Compound; Symmetry; System; measured; Method; Result
triclinic C6H12O6Re2S2; P-1, No. 2; at a pressure of 8 GPa; -; r2SCAN+rVV10; "ρ 4.368 g cm⁻³; average nearest-neighbour interatomic distance 1.294 Å; shortest C nearest-neighbour distance 1.080 Å; maximum distance from C to its first-shell neighbors 1.087 Å; relative volume change -23.21 %"
tetragonal SrCu2GeS4; I-42m, No. 121; -; SrCu2GeS4 (trigonal): density = 4.12 g/cm³ (from lattice parameters, X-ray); HSE; "ρ 4.179 g cm⁻³; average nearest-neighbour interatomic distance 2.353 Å; length of lattice vector a 6.307 Å; length of lattice vector c 8.303 Å; ⟨d_NN⟩ (Sr site, 4-fold coordination) 2.979 Å"
monoclinic CaSbO3; C2/m, No. 12; -; -; HSE; "ρ 5.159 g cm⁻³; average nearest-neighbour interatomic distance 2.088 Å; length of lattice vector a 9.855 Å; lattice parameter b 5.786 Å; length of lattice vector c 5.720 Å; cell angle beta (conventional cell) 124.1 °"
cubic ZrRuCoGe; P-43m, No. 215; -; -; r²SCAN; "ρ 9.203 g cm⁻³; average nearest-neighbour interatomic distance 2.639 Å; length of lattice vector a 6.160 Å"
rhombohedral HfSeBr2; R3m, No. 160; -; -; HSE; "ρ 5.343 g cm⁻³; average nearest-neighbour interatomic distance 2.614 Å; length of lattice vector a 4.791 Å; length of lattice vector c 19.57 Å; ⟨d_NN⟩ (Br site, 6-fold coordination) 3.030 Å"
tetragonal Ag2InO4; I41/a, No. 88; -; -; r²SCAN; "ρ 7.791 g cm⁻³; average nearest-neighbour interatomic distance 2.087 Å; length of lattice vector a 5.784 Å; length of lattice vector c 10.05 Å; ⟨d_NN⟩ (Ag site, 4-fold coordination) 2.070 Å"
monoclinic C8H6O2; P21/c, No. 14; -; -; HSE06+D3; "ρ 1.354 g cm⁻³; average nearest-neighbour interatomic distance 1.148 Å; length of lattice vector a 7.643 Å; lattice parameter b 5.182 Å; length of lattice vector c 9.374 Å; cell angle beta (conventional cell) 117.6 °"
tetragonal Cs4KCuO2S; P4/mmm, No. 123; -; -; r²SCAN; "ρ 3.809 g cm⁻³; average nearest-neighbour interatomic distance 2.616 Å; length of lattice vector a 5.908 Å; length of lattice vector c 8.722 Å; ⟨d_NN⟩ (S site, 12-fold coordination) 3.847 Å"
monoclinic VSnTiS6; Cm, No. 8; -; -; r2SCAN+D3(BJ); "ρ 3.789 g cm⁻³; average nearest-neighbour interatomic distance 2.404 Å; length of lattice vector a 13.00 Å; lattice parameter b 3.454 Å; length of lattice vector c 8.285 Å; cell angle beta (conventional cell) 105.1 °"
rhombohedral BaAgCl6; R-3m, No. 166; -; -; r²SCAN; "ρ 3.645 g cm⁻³; average nearest-neighbour interatomic distance 2.543 Å; length of lattice vector a 9.567 Å; length of lattice vector c 7.895 Å; first-shell ⟨d⟩ at the Cl site 2.455 Å"
orthorhombic Sb2O3; Cmcm, No. 63; -; Sb2O3 (orthorhombic, Pccn): density = 5.7 g/cm³ (approximate); rev-vdW-DF2; "ρ 5.654 g cm⁻³; average nearest-neighbour interatomic distance 2.079 Å; length of lattice vector a 3.352 Å; lattice parameter b 12.63 Å; length of lattice vector c 16.18 Å; minimum pair distance r_min around Sb sites 1.951 Å"
Zr2SeS; P21/m; -; -; GGA-PBEsol; "ρ 6.591 g cm⁻³; average nearest-neighbour interatomic distance 2.604 Å"
Pb3CaO4; Cmmm; -; -; r²SCAN; "ρ 8.956 g cm⁻³; average nearest-neighbour interatomic distance 2.507 Å; length of lattice vector a 7.279 Å; lattice parameter b 10.25 Å; length of lattice vector c 3.608 Å; ⟨d_NN⟩ (Pb site, 6-fold coordination) 2.600 Å"
orthorhombic Zn2Cd3S3Se2; Imm2, No. 44; -; -; HSE; "ρ 4.907 g cm⁻³; average nearest-neighbour interatomic distance 2.477 Å; length of lattice vector a 4.075 Å; lattice parameter b 4.094 Å; length of lattice vector c 29.29 Å; ⟨d_NN⟩ (Zn site, 4-fold coordination) 2.410 Å"
hexagonal Ta2Nb2TiN5; P-6m2, No. 187; -; -; r²SCAN; "ρ 10.39 g cm⁻³; average nearest-neighbour interatomic distance 2.210 Å; length of lattice vector a 2.940 Å; length of lattice vector c 14.22 Å; ⟨d_NN⟩ (Ti site, 6-fold coordination) 2.190 Å"
trigonal Re4Se5Te3; P3m1, No. 156; -; -; r2SCAN+D3(BJ); "ρ 9.298 g cm⁻³; average nearest-neighbour interatomic distance 2.556 Å; length of lattice vector a 3.501 Å; length of lattice vector c 25.62 Å; ⟨d_NN⟩ (Re site, 6-fold coordination) 2.577 Å"